Computed values

r2SCAN+U gives rhombohedral Tl$_{2}$NiMnO$_{6}$ (R3, #146) (remark: the magnetic order is undecided) a highest magnetic moment on any atom of 2.69 μ_B, a magnetization of 0.10 T and an energetic preference for ferromagnetism over the lowest-lying alternative ordering of -6 meV per magnetic atom.

r²SCAN predicts that trigonal Hf$_{2}$ZrInB$_{4}$ (P3m1, #156) has a volume of 13.1 A^3/atom.

r²SCAN gives W6OsPt (Pm-3) an E$_{f}$ of 0.06 eV per atom.

r2SCAN+rVV10 gives rhombohedral Ag$_{5}$Br$_{2}$Cl$_{4}$ (11$\bar{2}$0) (R$\bar{3}$m, #166) an E$_{vac}$ − E$_{F}$ of 6.75 eV.

G₀W₀@r2SCAN gives cubic CoTiTe (F$\bar{4}$3m, #216) a G0W0 electron lifetime at 2 eV of 1.4 fs, a λ$_{IMFP}$ of electrons at an energy of 2 eV (G0W0) of 0.7 nm, a λ$_{IMFP}$ of electrons at an energy of 5 eV (G0W0) of 0.6 nm, a G0W0 hole lifetime at 2 eV of 8.1 fs and a hot-hole inelastic mean free path λ$_{h}$ at 2 eV from one-shot GW of 1.2 nm.

r²SCAN predicts that rhombohedral Li$_{2}$Ca$_{2}$Cu$_{3}$Zn$_{12}$ (R$\bar{3}$m, #166) (spin-orbit: if heavy) has a r2SCAN resistivity of a square wire of width 8 nm at room temperature, including any spin-orbit correction of 23.6 uOhm cm.

HSE predicts that tetragonal ordered Mg$_{0.5}$Zn$_{0.5}$S (I$\bar{4}$2d, #122) (temperature: 300) has a lattice part of the thermal conductivity parallel to c at room temperature (Boltzmann transport theory, HSE06 hybrid DFT) of 15.53 W/m·K.

r²SCAN gives tetragonal La$_{9}$Cu$_{4}$Pd$_{5}$O$_{18}$ (001) (P4/mmm, #123) a surface formation energy of 0.31 J/m².

r2SCAN+U gives rhombohedral AgCu$_{3}$O$_{2}$ (01$\bar{1}$5) (R$\bar{3}$m, #166) a surface formation energy of 0.63 J/m².

r²SCAN gives the (102) surface of Zn2Ge5N8 (P-42m) an E$_{vac}$ − E$_{VBM}$ of 5.77 eV.

r²SCAN predicts that triclinic NaLaSn$_{2}$(P$_{2}$Se$_{6}$)(P$_{2}$S$_{6}$) (P1, #1) has a G-modulus of 13 GPa and a tensile modulus of 33 GPa.

r²SCAN predicts that monoclinic Na$_{3}$AgMgTeO$_{6}$ (C2, #5) has a ρ of 4.96 g/cm³, a formation energy with respect to competing phases of 19 meV per atom and a crystal binding energy relative to isolated atoms of 3.95 eV per atom.

r2SCAN+U gives rhombohedral Li$_{3}$Cu$_{3}$Mg$_{15}$Ni$_{16}$TaO$_{38}$ (R3, #146) a volume of 9.2 A^3/atom.

r²SCAN gives trigonal Ti$_{2}$Nb$_{3}$W$_{5}$Si$_{8}$N$_{22}$ (P3m1, #156) a median-to-maximum ratio of the plasma frequencies along the three principal axes of 1, a flat-surface solar absorptance of 60 %, a light transmittance τ$_{v}$ of a layer of thickness 200 nm under daylight illumination of 4 %, a localized surface plasmon resonance quality factor −ε$_{1}$/ε$_{2}$ at 555 nm of 0.00, a reflectivity R(λ = 555 nm) of 15 % and an absolute reflectance anisotropy between polarizations at 555 nm of 1 points.

r2SCAN+U gives monoclinic CuHgF$_{5}$ (C2/c, #15) a volume of 13.8 A^3/atom.

Boltzmann equation in r2SCAN, with Pt's mass set to 106.4 gives tetragonal Pt$_{3}$SeS$_{2}$ (P4$_{2}$/mmc, #131) (temperature: 300, mass of: Pt, mass: 106.4) a κ$_{l}$,avg (300 K, BTE, r2SCAN, mass of one element modified) of 46.46 W/m·K, a lattice thermal conductivity along the most conductive direction at room temperature (BTE, r2SCAN, atomic mass of one element changed) of 53.21 W/m·K, a smallest principal component of the lattice thermal conductivity tensor at room temperature from the Boltzmann transport equation with r²SCAN and a modified mass for one element of 32.94 W/m·K, a lattice thermal conductivity anisotropy κ$_{max}$/κ$_{min}$ at room temperature with one element's mass changed (BTE, r2SCAN) of 1.62, an orientationally averaged lattice thermal conductivity κ$_{l}$ at room temperature with monoisotopic elements and mass substitution on one species (Peierls–Boltzmann equation, r2SCAN) of 47.44 W/m·K and a mean phonon Γ/ω at room temperature (r2SCAN BTE, atomic mass of one species altered) of 0.34 %.